DFT results

1. Al$_{3}$PAs$_{2}$ (space group I$\bar{4}$m2): WC calculated smallest direct gap 1.778 eV
2. hafnium monosilicide (space group Cmmm), using the TiSi cell parameters: DFT-PBEsol mean Fermi velocity 7.078 10⁵ m/s
3. ordered AlP$_{0.5}$Sb$_{0.5}$ (space group P3m1): PET-OMat-S (machine-learned potential) (remark: without LO-TO splitting) highest zone-center phonon 395 cm⁻¹
4. AlRuTi$_{5}$C$_{3}$ (space group R3m), +3% strain applied along the [0001] axis: DFT-PBE density of states within about 0.2 eV of the Fermi level 0.477 states/eV per atom, energy relative to the unstrained cell 10.12 meV/atom, uniaxial stress, positive in tension 7.929 GPa
5. Fe$_{2}$V$_{3}$NaO$_{8}$ (space group R3m): PBE+U magnetic moment 0.43 μB per atom
6. InAlO3 (space group C2/m), on the lattice of InGaO3: DFT-PBE calculated smallest direct gap 1.637 eV
7. AlCu$_{6}$Ge (space group Pmm2), using the Cu$_{6}$AlSn cell parameters: DFT-PBEsol density of states within about 0.2 eV of the Fermi level 0.295 states/eV per atom
8. Pb3SnTi2O9 (space group Pmm2): DFT-PBE volume 14.6 Å³ per atom
9. ordered Hf$_{0.5}$Zr$_{0.5}$O$_{2}$ (space group P$\bar{4}$m2), (001) plane strained biaxially by +0.8%: DFT-PBE (remark: without LO-TO splitting) highest zone-center phonon 623 cm⁻¹
10. AuAl$_{2}$ (space group Fm$\bar{3}$m), using the Al$_{2}$Cu cell parameters: DFT-PBEsol elastic constant C44 55.85 GPa, Poisson's ratio (Hill average) 0.399, longitudinal speed of sound in a polycrystal 5.521 km/s, transverse speed of sound in a polycrystal 2.259 km/s, elastic Debye temperature 304.2 K; vs experimental value: unstrained AuAl2 (Fm-3m): Debye temperature 192 K (from 197Au recoil-free fraction, Mössbauer recoil-free fraction)
11. NbTaTi$_{2}$N$_{4}$ (space group P2/m), sheared by +3.6% between the [001] and [010] axes: DFT (LDA) density of states within about 0.2 eV of the Fermi level 0.439 states/eV per atom
12. MnPtGe (space group P63/mmc), no spin: DFT-PBE volume 14.0 Å³ per atom